Compound & Symmetry & System & Method & Remark & Base-10 logarithm of the number of vacancies per host atom needed to bind half of the sulfur atoms at 100 °C & Base-10 logarithm of the number of vacancies per host atom needed to bind half of the sulfur atoms at 400 °C & Base-10 logarithm of the number of vacancies per host atom needed to bind half of the sulfur atoms at 800 °C \\
\hline
VSi2 & P6222 & S bound to the V vacancy & RPBE on rescaled r2SCAN geometries & not checked against measurements & -50.3 & -28.5 & -18.3 \\
WC & P-6m2 & S trapped at a vacancy of C & PBEsol on rescaled r2SCAN geometries & not checked against measurements & -102.3 & -56.5 & -35.2 \\